Simulation summary

Compound  Symmetry  System  Functional  Result
Fe3Se4  Fd-3m  (111) surface  r²SCAN  surface formation energy 0.2 J/m2
KNi2P4  I4/mmm  -  GGA-PBEsol  calculated density 3.97 g/cm³; E_compound − E_competing phases 34 meV per atom; N(EF) 0.48 per eV per atom
NaLiTlMgSbSe4  R3m  -  r²SCAN  hydrogenic donor binding energy 0.5 meV; effective Bohr radius of a hydrogenic donor 162.1 angstrom; static relative permittivity εr screening a point charge 102.2
CaMgGe3  Pm-3n  -  r²SCAN  formation energy from the elements -0.2 eV per atom
Ba15GdMnSc15O40  P1  -  r²SCAN  formation energy from the elements -3.4 eV per atom
NaBiS2  Fdd2  neutral Bi vacancy, Bi-rich  r²SCAN  ΔEf 3.3 eV
Co2TaAl  Fm-3m  (111) surface  r²SCAN  surface formation energy 3.1 J/m2
Li2Mo2O7  P-1  -  r2SCAN+rVV10  bulk modulus B 44 GPa